Ag5Si2 (Cmcm)
functional: r2SCAN
magnetic moment: 0.00 Bohr magnetons per atom

erbium rhodium silicide (Er₂Rh₃Si) (No. 166)
functional: Meep, on r2SCAN
image contrast of the mask's dense lines: 94.8 %
two-pitch best-focus delta of the mask: 7.4 nm

Zn3Ni3(AsO4)4 (P21/c)
functional: r2SCAN+U
compression modulus: 76 GPa

lithium thorium sulfide (LiTh₂S₃) (No. 164)
functional: r2SCAN
ρ_calc: 7.01 g/cm³
energy above the convex hull of competing phases: 13 meV/atom
E_coh per atom: 5.69 eV atom⁻¹
total density of states (TDOS) at E_F: 0.27 per eV per atom

Ac₅Sb₄Te (No. 71)
functional: r2SCAN+rVV10
compression modulus: 54 GPa

PrIrIn2 (Cmcm)
functional: r2SCAN
ρ_calc: 10.15 g/cm³
energy above the convex hull of competing phases: -13 meV/atom
total density of states (TDOS) at E_F: 0.60 per eV per atom

BaPd4Sn2 (I4/mcm)
functional: PBEsol, harmonic
lowest zone-centre optic phonon wavenumber calculated with PBEsol (negative when imaginary): 37 cm-1
GGA-PBEsol frequency of the top Gamma-point phonon excluding the LO shift: 194 cm-1
PBEsol frequency of the softest cell-doubling mode (negative values denote imaginary modes): -32 cm-1
GGA-PBEsol frequency of the leading phonon instability (negative, 0 if absent): -32 cm-1
upper edge of the PBEsol phonon spectrum: 205 cm-1

β-GeSe₂
functional: r2SCAN+D4
min. optical phonon freq. (Γ point): 17 cm-1
ω_max(Γ) with LO–TO splitting: 335 cm-1
out-of-plane ε_0: 5.18

ZnInSbSe (No. 160)
functional: r2SCAN+rVV10
volume: 28.9 Å3/atom

Ba5Al6O14 (Cmc21)
functional: HSE06
calculated E_g^dir: 5.58 eV
ρ_calc: 4.65 g/cm³
energy above the convex hull of competing phases: 71 meV/atom

Tl2CdGeTe4 (I-42m)
functional: HSE06 with spin-orbit coupling where it matters, over all directions
electron band mass: 0.34 m0

InTiN2 (R-3m), (11-20) surface
functional: PBEsol
γ_surf: 0.49 J/m^2

intermetallic YPt₂Sn (No. 194), wavelength: 555, thickness: 200
functional: PBEsol
smallest principal value of ħω_p: 3.29 eV
principal plasma energy ratio ħω_p,mid/ħω_p,max: 1
spectral reflectance at 555 nm: 39 %
plasmonic FOM (−Re ε/Im ε) at 555 nm: 0.00
CIE L*: 69.2
CIELAB a*: 9

manganese vanadium oxide (MnVO₄) (No. 62), temperature: 300
functional: r2SCAN+U
4-phonon to total scattering rate ratio τ_4ph⁻¹/τ_tot⁻¹ for heat-carrying modes (phonon BTE, r2SCAN+U, 300 K): 5.1 %
r2SCAN+U BTE phonon MFP at 50% thermal conductivity accumulation at room temperature: 19.0 nm

thallium strontium chloride (TlSrCl₃) (No. 62)
functional: r2SCAN+rVV10
calculated band gap: 4.65 eV

(010)-oriented Cu₂ZnGeSe₂S₂ surface (No. 31)
functional: r2SCAN
ionisation energy: 5.01 eV